DFT (r2SCAN) gives monoclinic SrCa₂In₂As₄ [C2/m, No. 12] a cell volume per atom of 29.2 Å³/atom.
hybrid DFT (HSE06) predicts that monoclinic CrSb₃Se₆S₂ [C2/m, No. 12] has a calculated band gap E_g of 0.00 eV.
LAK gives monoclinic Sr₂SnSbP [Cm, No. 8] (remark: doubtful: it includes the strain energy of another functional's geometry) a formation energy from the elements of -0.79 eV atom⁻¹.
OFR2 gives a neutral rhodium vacancy (VRh) in rhombohedral La₂Rh₃Au [R3̄m, No. 166] (24 atoms per supercell) a density of electronic states g(E) within roughly 0.4 eV on either side of the Fermi level of 0.680 states/eV per atom.